{"compound": "amorphous 5:1:3 indium-gallium-zinc oxide", "system": "O atom (bonded to 3 In and 1 Zn at 1.93 to 2.28 Å) (the lower in coupling of 2 such), sample 1, generated by quenching, no defect introduced", "method": "HSE06 on r²SCAN geometries", "remark": "such values missed their lab check; a learned potential made the glass", "oxygen-17 quadrupolar coupling C_Q [MHz]": 1.33}
{"compound": "otherwise clean Si(001)-2×1", "system": "reaction SiH2* → SiH* + H* (decomposition of an adsorbed fragment; the group's H moves to a surface Si atom that is bonded to its site) bridging neighbouring atoms of two dimers in one row (Ge and Ge), 2.36 nm² cell", "method": "rev-vdW-DF2//r²SCAN+rVV10", "remark": "not checked against measurements; a state with two lone dangling bonds may have a lower, spin-polarized form", "reaction energy (negative = exothermic) [eV]": -0.05}
{"compound": "decomposition Rh(CH2CHCH2)3* → Rh(CH2CHCH2)2(CH2CCH2)* + H* over MnP-structured RhSi (011), Si termination, axes b < a < c", "method": "harmonic transition-state theory on optB88-vdW//rev-vdW-DF2", "remark": "the same calculation in rev-vdW-DF2 missed its lab check on barriers", "log₁₀ of the forward rate constant k_f (s⁻¹) at 200 °C": 5.0, "log₁₀ of the forward rate constant k_f (s⁻¹) at 300 °C": 6.5, "log₁₀ of the forward rate constant k_f (s⁻¹) at 400 °C": 7.5, "log10 of the reverse rate constant in s⁻¹ at 300 °C, per site at unit coverages": -3.8, "log10 of the reaction probability per incident gas molecule at 300 °C": -0.1}
{"compound": "single N2 molecule in an interstitial position in amorphous 1:1 In-Zn oxide", "system": "site beside a cavity, molecular N2 when q = 0, metal-bonded through only one N, N–In bond length 2.41 Å, n-type limit with E_F at the CBM, vs. N2 gas", "method": "DFT (r2SCAN)", "remark": "a learned potential made the glass; not checked against measurements; without dispersion; one site in one model", "E^f (q = 0) [eV]": 1.13}
{"compound": "amorphous SiO2 film surface with an areal OH density of 4.1/nm²", "system": "reaction C5H9O2* + H2 → tBuCOOH + H* at a full inhibitor layer of pivalic acid (bound by tBuCOOH + OH* → C5H9O2* + H2O; 2.8 per nm²), at a gas pressure of 10 Pa, in a 1.45 nm² simulation cell", "method": "transition-state theory on ωB97M-V//r²SCAN+rVV10", "remark": "r2SCAN+rVV10 missed its lab check on layers' densities and losses; one patch of a glass that a learned potential made; the slab has a lower form", "Arrhenius activation energy of the surface reaction starting from the adsorbed state at 250 °C [eV]": 2.07, "log10[k(250 °C)/s⁻¹] for the adsorbed precursor state reacting": -10.1, "base-10 logarithm of the reverse rate coefficient in s⁻¹ at 250 °C": -0.1, "log10 of the desorption rate constant of the gaseous product in s⁻¹ at 250 °C": 12.7, "log10 of the probability of reaction per gas-surface collision at 250 °C": -22.4}
{"compound": "bare Ru(0001)", "system": "reaction HfCl4 → HfCl3* + Cl* at a full inhibitor layer of hexafluoroacetylacetone (enol) (bound by Hhfac → C5HO2F6* + ½ H2; 2.5 per nm²), 1.57 nm² cell", "method": "r²SCAN+rVV10", "remark": "not checked against measurements; the inhibitors move aside, over an unknown barrier", "adsorbed-product state energy with respect to the isolated reactants [eV]": -0.76}
{"compound": "CoAl (cobalt aluminide)", "space_group": "Pm-3m", "system": "one F atom captured by the Al monovacancy, F with 4 Al and 1 Co neighbors, one Co leaving its site to form the antisite Co_Al, incl. vacancy formation, μ_F from F2(g), μ_Al from pure Al", "method": "r²SCAN+rVV10 on rescaled r²SCAN geometries", "remark": "not checked against measurements; run without spin, though r2SCAN would give the crystal moments; run without spin, though it lies lower with spin", "E_sol (no ZPE) [eV]": 2.05, "E_sol incl. r2SCAN ZPE [eV]": 2.05}
{"compound": "dissociation of adsorbed N2H4 into adsorbed NH2NH and H on the Ir(111) surface precovered with 1.2 MeCp ligands per nm²", "system": "in-plane cell area 1.61 nm²", "method": "optB88-vdW//rev-vdW-DF2", "remark": "the same calculation in rev-vdW-DF2 missed its lab check on clean surfaces' barriers; the clean surface's cell may differ in width", "coverage-induced shift of the transition-state energy from its clean-surface value, both relative to the gas phase [eV]": 0.31}
{"compound": "aqueous cleavage of the Ge-O bond of GeH2(GeH3)-OH (a cluster model of germanium) by F⁻", "system": "associative pathway, 3 additional explicit waters, etchant concentration 1 mol/L", "method": "ωB97M-V/SMD//B3LYP-D4", "remark": "this method missed its lab check; no saddle was found, so a constrained structure stands in for it", "ΔG_TS1 relative to the sum of the isolated reactants (Ge–F bond making, T = 25 °C) [kJ/mol]": 65.4, "Gibbs free energy of TS2 (Ge–O bond cleavage) relative to the separated reactants at 25 °C [kJ/mol]": 79.5}
{"compound": "amorphous Al2O3 film surface with an areal OH density of 7.2/nm²", "system": "reaction CH3S* + H* → MeSH at a full inhibitor layer of methanethiol (bound by MeSH + OH* → CH3S* + H2O; 4.5 per nm²), A = 1.11 nm² per cell", "method": "ωB97M-V//r²SCAN+rVV10", "remark": "r2SCAN+rVV10 missed its lab check on layers' densities and losses; one patch of a glass that a learned potential made; the slab has a lower form", "reaction energy to the adsorbed products [eV]": 0.79, "ΔE_rxn to the separated products [eV]": 1.89, "desorption energy E_des of the gas-phase product [eV]": 1.09}
{"compound": "zircon-type ZrSiO4", "system": "P-for-Zr substitution", "method": "DFT (r2SCAN)", "Bader charge on P for defect charge state q = +1 [e]": 3.75, "Bader charge on P for defect charge state q = -1 [e]": 2.28, "Bader charge on P for defect charge state q = -2 [e]": 1.48, "Bader charge on P for defect charge state q = -3 [e]": 0.91}
{"compound": "Cu at the Mo(110)/TiN(111) coincidence interface with Ti-terminated TiN", "system": "1 solute per 0.98 nm², 14:13 surface unit cell match, twist angle 0.8°, TiN strain 0.2% and -2.7%", "method": "DFT (PBEsol)", "remark": "the same calculation in r2SCAN missed its lab check; an idealized interface, with no sites tried inside the TiN", "Rice-Wang change in work of separation per solute atom, solute on the Mo fracture surface (negative if embrittling) [eV]": -0.48}